compound  functional  result
⅓ As + ⅓ F + ⅓ Sb on Ge(111) at +3% strain  DFT-PBEsol  E_grafting -0.257 eV per site
⅔ H + ⅓ Cl on Si(111) at −1% strain  VASP (PBE)  E_grafting -0.220 eV per site; E_vac − E_CBM 4.63 eV